The reaction [C7H17NO2Si]H* + Hf(NMe2)4 → [C7H17NO2Si]Hf(NMe2)3* + HNMe2 (Hf(NMe2)4 = tetrakis(dimethylamido)hafnium) at a full inhibitor layer of (3-aminopropyl)triethoxysilane (bound by APTES + H* → SiC7H18NO2* + C2H6O; 1.4 per nm²) on a-SiO2 slab with 4.1 surface OH per nm² (lateral cell area: 1.45 nm²) was studied in r2SCAN+rVV10 (remark: not checked against measurements; one patch of a glass that a learned potential made; the slab has a lower form), where its reaction energy to the adsorbed products, relative to the separated reactants equals -1.06 eV and its net reaction energy with reactants and products at infinite separation equals -0.24 eV.
Within r2SCAN on r2SCAN+rVV10 geometries, the reaction Hf-O + CH3OH → Hf-OCH3 + H-O of one molecule with one Hf-O bond in HfO2 (amorphous) (at one representative 2.17 Å Hf–O bond, attacked Hf coordinated by 7 O, leaving O by 4 Hf at 101°, 106° and 130° to that bond) (remark: the same calculation in r2SCAN+rVV10 missed its lab check on reaction energies; a learned potential made the glass; other bonds change too; the search is unsure in glasses with a metal; the attacked bond doesn't fully break) is found to have a reaction energy ΔE referenced to the isolated molecule and the bare glass, negative if favorable of 3.39 eV.
Within rev-vdW-DF2//r2SCAN+rVV10, the reaction [C4H9O3P]H* + Hf(NMe2)4 → [C4H9O3P]Hf(NMe2)3* + HNMe2 (Hf(NMe2)4 = tetrakis(dimethylamido)hafnium) at a full inhibitor layer of butylphosphonic acid (bound by BuPO3H2 + OH* → PC4H10O3* + H2O; 4.7 per nm²) on a-Ta2O5 slab with 4.7 surface OH per nm² (lateral cell area: 1.27 nm²) (remark: not checked against measurements; one patch of a glass that a learned potential made; the slab has a lower form) is found to have a reaction energy to the adsorbed products, relative to the separated reactants of 0.68 eV.
the elementary step CH3CH* → CH3C* + H* on the N-terminated (10-11) surface of ε-phase TaN was studied in RPBE//rev-vdW-DF2 (remark: not checked against measurements), where its reaction energy relative to isolated adsorbed species, without coadsorbate interactions equals -0.72 eV.